First-principles data

[GGA-PBEsol] RuCo3GeSi3 in R3: density of states within about 0.2 eV of the Fermi level = 0.609 states/eV per atom, spin polarisation near the Fermi level = -41.58 %, largest spin moment on one atom = 0.276 μB
[r²SCAN] RbAgBr₃ in #87, +1% axial strain in the [100] direction: density of states within about 0.2 eV of the Fermi level = 0.224 states/eV per atom
[LDA+SOC] WTi₂Al₃ in #38, +2.4% axial strain in the [001] direction: density of states within about 0.2 eV of the Fermi level = 0.733 states/eV per atom
[GGA-PBEsol] TaRu₈ in #139 (remark: doubtful): density of states within about 0.2 eV of the Fermi level = 1.109 states/eV per atom
[r²SCAN] ScPd₂Li in #225, in the ScPd₂Pb lattice: density of states within about 0.2 eV of the Fermi level = 0.477 states/eV per atom, mean Fermi velocity = 5.778 10⁵ m/s
[rSCAN] BaHgCu₂P₂ in #164: density of states within about 0.2 eV of the Fermi level = 0.223 states/eV per atom
[r2SCAN+rVV10] Ir7Hg in Fm-3m (remark: doubtful): density of states within about 0.2 eV of the Fermi level = 0.970 states/eV per atom
[r²SCAN] TaPt₂Ni in #119: density of states within about 0.2 eV of the Fermi level = 0.357 states/eV per atom, mean Fermi velocity = 5.065 10⁵ m/s, shear modulus (Hill average) = 104.3 GPa, Young's modulus (Hill average) = 277.4 GPa, energy relative to the Pmmn structure = 65.25 meV/atom, Poisson's ratio (Hill average) = 0.329
[GGA-PBEsol] Zr₅WZn₂ in #139, -2% (110) biaxial strain: density of states within about 0.2 eV of the Fermi level = 1.064 states/eV per atom, energy relative to the unstrained cell = 4.200 meV/atom, mean in-plane stress, positive in tension = -1.842 GPa
[GGA-PBEsol] Mn₂N in #136: density of states within about 0.2 eV of the Fermi level = 0.750 states/eV per atom, spin polarisation near the Fermi level = -7.10 %, largest spin moment on one atom = 1.751 μB; vs experiment: Mn2N (orthorhombic, Pbcn): ordered moment = 1.6 μB (for Mn, 120 K)
[r2SCAN+SOC] ZrIr₆Al in #123: density of states within about 0.2 eV of the Fermi level = 0.777 states/eV per atom
[vdW-DF-cx] Mo₃Pt₅ in #65: density of states within about 0.2 eV of the Fermi level = 1.104 states/eV per atom
[r²SCAN] Ru₇Rh₂Ni in #156, under biaxial strain of -4.5% in the (0001) plane, other dimensions fixed: density of states within about 0.2 eV of the Fermi level = 0.854 states/eV per atom, energy relative to the unstrained cell = 147.1 meV/atom, mean in-plane stress, positive in tension = -44.81 GPa
[r²SCAN] PrAgAl₃ in #107, -0.75% (100) biaxial strain: density of states within about 0.2 eV of the Fermi level = 0.822 states/eV per atom, spin polarisation near the Fermi level = 60.05 %, largest spin moment on one atom = 2.067 μB, energy relative to the unstrained cell = -5.697 meV/atom, mean in-plane stress, positive in tension = -1.448 GPa
[GGA-PBEsol] AuRh₇ in #225, -1.2% axial strain in the [110] direction: density of states within about 0.2 eV of the Fermi level = 1.606 states/eV per atom, energy relative to the unstrained cell = 2.340 meV/atom, uniaxial stress, positive in tension = -4.703 GPa
[GGA-PBEsol] cubic LaTiO3 in Pm-3m: density of states within about 0.2 eV of the Fermi level = 0.389 states/eV per atom
[r²SCAN] Li₂NbF₆ in #149: density of states within about 0.2 eV of the Fermi level = 0.827 states/eV per atom
[r²SCAN] ordered InSb₀.₂As₀.₈ in #139: density of states within about 0.2 eV of the Fermi level = 0.511 states/eV per atom
[GGA-PBEsol] GaIn₄AsSb₄ in #160: density of states within about 0.2 eV of the Fermi level = 0.080 states/eV per atom
[r²SCAN] ScNiPd₃In in #160: density of states within about 0.2 eV of the Fermi level = 0.585 states/eV per atom
[LDA] B2 CoFe in #221, +3% (110) biaxial strain: density of states within about 0.2 eV of the Fermi level = 0.917 states/eV per atom, mean Fermi velocity = 3.250 10⁵ m/s, spin polarisation near the Fermi level = -65.68 %, largest spin moment on one atom = 2.640 μB, magnetocrystalline anisotropy (positive for an easy axis) = -0.051 meV/atom, magnetocrystalline anisotropy per volume (positive for an easy axis) = -0.742 MJ/m³; vs experiment: unstrained Fe0.5Co0.5 (B2, Pm-3m): ordered moment = 3 μB (for Fe, ordered alloy, approximate value, polarised neutron diffraction); unstrained Fe0.5Co0.5 (alloy): magnetic anisotropy constant = -0.0068 MJ/m³ (293 K, K1; composition in %)
[r²SCAN] ScGe₂ in #63, +2.25% shear deformation between [100] and [001]: density of states within about 0.2 eV of the Fermi level = 0.379 states/eV per atom, energy relative to the unstrained cell = 2.507 meV/atom, shear stress = 1.940 GPa
[LDA] SrMg₂Pd in #63, in the SrMg₂Cu lattice (remark: doubtful: the k-mesh, or the interpolation on it, may be too coarse): density of states within about 0.2 eV of the Fermi level = 0.626 states/eV per atom
[GGA-PBEsol] Heusler Co2FeIn in Fm-3m: density of states within about 0.2 eV of the Fermi level = 0.343 states/eV per atom, mean Fermi velocity = 5.547 10⁵ m/s, spin polarisation near the Fermi level = 23.12 %, shear modulus (Hill average) = 68.35 GPa, Young's modulus (Hill average) = 182.6 GPa, elastic constant C11 = 237.3 GPa